- V_Ga close to the interface of Al2O3 on the Ga-terminated (001) face of GaAs, 6.1 Å into the GaAs from interface 1, the upper cation-terminated (001) face of GaAs against Al2O3, at a site bonded to 4 As, Fermi level at the VBM of GaAs, against α-Ga: HISS (remark: one site in one model; the defect moves or rebonds away from this site; not converged with the cell's size; a hybrid's energy for a metal is a doubtful reference; not checked against measurements) formation energy (q = +1) 3.48 eV